First-principles data

| formula | symmetry | case | theory | remark | result |
|---|---|---|---|---|---|
| monoclinic HfO2 | P21/c | La on Hf's site, net spin 1 μB at charge 0 and 0 μB at charge -1 | HSE06 | such energies were too low in their lab check | vertical emission energy if radiative (electron capture at charge 0) 3.41 eV |
| alpha-Al2O3 | R-3c | interstitial Co, net spin 3 μB at charge +2 and 2 μB at charge +1 | HISS | such values missed their lab check | vertical emission energy if radiative (electron capture at charge +2) 3.90 eV; vertical photoionization energy (electron release from charge +1) 6.54 eV; vertical emission energy if radiative (hole capture at charge +1) 2.90 eV; vertical photoionization energy (hole release from charge +2) 5.54 eV |
| 4H-SiC | - | interstitial N, overall spin moment 0 μB when the defect charge is +1, 1 μB when it is 0 | DD-r2SCAN | such values missed their lab check | vertical emission energy if radiative (electron capture at charge +1) 2.02 eV; vertical photoionization energy (electron release from charge 0) 2.96 eV; vertical emission energy if radiative (hole capture at charge 0) 0.55 eV; vertical photoionization energy (hole release from charge +1) 1.48 eV |
| beta-Si3N4 | - | Sc-on-Si substitution, overall spin moment 1 μB when the defect charge is 0, 0 μB when it is -1 | HISS | such values missed their lab check | vertical emission energy if radiative (electron capture at charge 0) 4.62 eV; vertical photoionization energy (electron release from charge -1) 6.49 eV; vertical emission energy if radiative (hole capture at charge -1) 0.14 eV; vertical photoionization energy (hole release from charge 0) 2.01 eV |
| diamond cubic Si | - | Se substitutional, overall spin moment 1 μB when the defect charge is +1, 0 μB when it is 0 | HSE06 | such energies were too low in their lab check | vertical emission energy if radiative (electron capture at charge +1) 0.22 eV; vertical photoionization energy (electron release from charge 0) 0.26 eV; vertical emission energy if radiative (hole capture at charge 0) 0.88 eV; vertical photoionization energy (hole release from charge +1) 0.92 eV |
| monoclinic ZrO2 | P21/c | Rh on Zr's site, net spin 1 μB at charge 0 and 0 μB at charge -1 | HSE06 | such energies were too low in their lab check | vertical emission energy if radiative (electron capture at charge 0) 2.63 eV; vertical photoionization energy (electron release from charge -1) 4.27 eV |
| α-quartz SiO2 | P3_221, trigonal | Fe-on-Si substitution, μ_tot(q = 0) = 4 μB, μ_tot(q = -1) = 5 μB, q = -1 in a metastable atomic configuration | HISS | such values missed their lab check | vertical emission energy if radiative (electron capture at charge 0) 4.87 eV; vertical photoionization energy (electron release from charge -1) 7.66 eV; vertical emission energy if radiative (hole capture at charge -1) 1.31 eV; vertical photoionization energy (hole release from charge 0) 4.10 eV |
| zincblende SiGe | - | N-on-Si substitution, ordered alloy, total magnetic moment 0 μB for q = +1 and 1 μB for q = 0 | DD-r2SCAN | such values missed their lab check | vertical emission energy if radiative (electron capture at charge +1) 0.61 eV; vertical photoionization energy (electron release from charge 0) 0.69 eV; vertical emission energy if radiative (hole capture at charge 0) 0.41 eV; vertical photoionization energy (hole release from charge +1) 0.49 eV |
| wurtzite GaN | - | pair made of a Sc-on-Ga substitution and interstitial H, overall spin moment 1 μB when the defect charge is 0, 0 μB when it is -1 | HSE06 | one charge is never the lowest (negative U); the pair isn't bound at some charges; such energies were too low in their lab check | vertical emission energy if radiative (electron capture at charge 0) 0.54 eV; vertical photoionization energy (electron release from charge -1) 2.43 eV; vertical emission energy if radiative (hole capture at charge -1) 0.79 eV; vertical photoionization energy (hole release from charge 0) 2.67 eV |
| zincblende InP | - | P-site vacancy, overall spin moment 1 μB when the defect charge is 0, 0 μB when it is -1 | DD-r2SCAN | one charge is never the lowest (negative U); such values missed their lab check | vertical emission energy if radiative (electron capture at charge 0) 0.08 eV; vertical photoionization energy (electron release from charge -1) 0.88 eV; vertical emission energy if radiative (hole capture at charge -1) 0.60 eV; vertical photoionization energy (hole release from charge 0) 1.40 eV |
| HfZrO4 | Pc | Pt on Hf's site, net spin 1 μB at charge -3 and 0 μB at charge -4 | HSE06 | it has rearranged away from the named sites; one charge is never the lowest (negative U); the host also self-traps holes; such energies were too low in their lab check | vertical emission energy if radiative (hole capture at charge -4) 2.24 eV; vertical photoionization energy (hole release from charge -3) 5.25 eV |